* Pb2PoS (R-3m), (21-34)-oriented surface: r²SCAN+rVV10 surface energy per unit area 0.40 J/m2